Calculated properties

1. BaNbO₆SrY (F-43m, no. 216): r2SCAN D_calc 5.63 g/cm3, energy relative to competing phases 37 meV atom⁻¹, cohesive energy (E_coh) 6.50 eV per atom
2. FOSb (Pmn2₁, no. 31): PBE E_f -1.71 eV per atom
3. F₇NiORu (C2/m, no. 12): r2SCAN+U net spin moment 0.00 μB per atom
4. BF₄IMg (P4₂/ncm, no. 138): a learned potential, at 300 K with vibrations, on a structure that the potential relaxed and DFT didn't MLIP atomic volume at room temperature with phonon contributions 17.29 Å3/atom
5. As₂Ba₂Cd (Ibam, no. 72): HSE06 theoretical Eg^dir 1.44 eV
6. Cl₆CrCs₂Mn (I4/mmm, no. 139): r2SCAN+U+rVV10 D_calc 3.68 g/cm3, energy relative to competing phases 13 meV atom⁻¹
7. monoclinic O₆Sr₂WZn: PBE net spin moment 0.00 μB per atom
8. AgIn₂LiTe₄ (I-42m, no. 121): HSE06 theoretical E_gap 1.22 eV